r2SCAN predicts that the point defect Zr_Ti in tetragonal Ti2Ni2Ag (P4/mbm) (1 in every 12 substituted) has an energy of substitution of 0.0 eV.

HSE06+D3(BJ) predicts that a 2D sheet of monoclinic HfSeTe (Pm) (2L) has an ionization energy of 5.1 eV.

PBEsol gives the tetragonal TiTa4Nb5 (101) surface (P4/mmm) (t_film = 9.6 Å) a vacuum work function of 3.8 eV.

LAK gives the tetragonal ordered Sc0.75In0.25N (100) surface (I4/mmm) (t_film = 4.5 Å) an electron affinity of 2.5 eV.

EAM (force field) gives tetragonal Zr4NiAg (P4/mcc) an incompressibility of 107 GPa.

r2SCAN gives the rhombohedral RhCo2Al4 (10-11) surface (R-3m) (t_film = 10.4 Å) a vacuum work function of 4.0 eV.

r2SCAN predicts that the hexagonal trinickel aluminide (0001) surface (P6_3/mmc) (t_film = 8.1 Å) has a total magnetic moment per atom of 0.3 μB per atom.

HSE06 predicts that the hexagonal HfPdIn (10-10) surface (P-62m) (t_film = 13.1 Å) has a N(E) within ~0.2 eV of E_F of 0.449 states/eV per atom.

PBEsol gives the (100) surface of Mg2CdZn2Se5 (I-4m2) (8.2 Å film) a calculated energy gap of 1.9 eV.

r2SCAN gives Ag2SnSe2Te (Cm) a length of lattice vector a of 7.613 Å, a b-axis length of 12.89 Å and a lattice parameter c of 7.283 Å.

DD-PBE0 predicts that the point defect Bi_Sn in triclinic thallium tin trichloride (P-1) (1 in every 6 substituted) has a calculated E_LUMO − E_HOMO of 2.009 eV, a net spin magnetic moment per cell of 1 μB and a maximum spin magnetic moment on a single atom of 0.428 μB.

HSE06 predicts that the point defect In_Mg^{×} in tetragonal Mg2HfIn (P4/mmm) (32-site supercell, all Δμ = 0 relative to the elemental phases) (remark: doubtful: it includes the strain energy of another functional's geometry) has an E_f of -0.5 eV.

r2SCAN gives RuPtNi2Al4 (P4/mmm) a N(E) within ~0.4 eV of E_F of 0.368 states/eV per atom.

DD-RSH-CAM gives the point defect Sb_P (site 4 of 4) in triclinic In7P4As3 (P1) (1 in every 8 substituted) a calculated widest DOS gap near the Fermi level E_F of 0.721 eV and a calculated E_LUMO − E_HOMO of 0.721 eV.

PBEsol gives the point defect Vac_P^{×} (5-fold site) in tetragonal Ca2Ni4ZnP3 (P-4m2) (30-site supercell, all Δμ = 0 relative to the elemental phases) an E_f of 3.5 eV.

optB88-vdW predicts that a sheet of RhTeCl (C2/m) (2 layers) has an ionization energy of 5.4 eV.

vdW-DF3-opt1 predicts that the point defect As_Se (site 7 of 8) in monoclinic TaMo3Se8 (Pm) (dopant: As, 12.5%) (remark: doubtful: the average over energy may be far from the value at the Fermi level itself, and can even change the other way) has a N(E) within ~0.4 eV of E_F of 0.423 states/eV per atom.

BEEF-vdW gives the tetragonal La9Ga4 (101) surface (I4/m) (t_film = 14.0 Å) a N(E) within ~0.2 eV of E_F of 1.281 states/eV per atom.

PBEsol gives the (11-20) surface of ScInAl2N4 (P3m1) (6.6 Å film) a calculated E_g^dir of 1.625 eV.

HSE06 predicts that the point defect P_Ru^{×} in tetragonal YbRu2P2 (I4/mmm) (simulation box of 25 atoms) has a N(E) within ~0.4 eV of E_F of 0.306 states/eV per atom.

LDA predicts that the (110) surface of Zr4AgZn (P4/mmm) (9.2 Å film) has a N(E) within ~0.2 eV of E_F of 1.274 states/eV per atom.

MACE-MPA-0 (machine-learned potential) gives Zr2IrZn (P21/m) a V/N of 19 A^3/atom.

HSE06 predicts that a (0001) surface slab of RhPd (thickness ≈ 9 Å, indexed as {0001} in the underlying hexagonal cell) has a N(E) within ~0.2 eV of E_F of 0.709 states/eV per atom.

HSE06 gives orthorhombic Fr2NiHF3 (Fmm2) a mean nearest-neighbor distance d_NN(F) of 1.856 Å.